Calculated properties

Q: What does r²SCAN give for a (100)-oriented surface of Ge1 O5 P1 V1 in #2?
A: The ionisation energy is 5.06 eV.

Task: estimate the r2SCAN+rVV10 result for Cr1 S6 Ta2 in #162.
Answer: largest atom-resolved magnetic moment 2.47 μ_B, μ0M 0.13 T, abs(P(EF)) 98 % and energy by which FM order is favored over the best competing order 6 meV per magnetic atom

Task: estimate the r²SCAN result for Ba8 Nb7 Ni1 O28 in #8.
Answer: compression modulus 48 GPa

Task: estimate the the study of adsorption in HSE06 (starting from r2SCAN's structures) result for a (0001)-oriented surface of 1T-ZrS2 (slab: large).
Answer: Ead of N using HSE06 1.83 eV